According to r2SCAN, a suspended (0001)-oriented film, 0.71 nm in thickness, of tungsten carbide (P6̄m2, #187) (ordered array of 6.8 fluorine adatoms per nm² on the upper face of 5 atomic layers ending in tungsten on both sides) has an adsorption height of F relative to the highest film atom of 1.41 angstrom, a minimum distance between adsorbed F and its nearest W neighbor of 2.22 angstrom and a minimum distance between adsorbed F and its nearest C neighbor of 2.74 angstrom.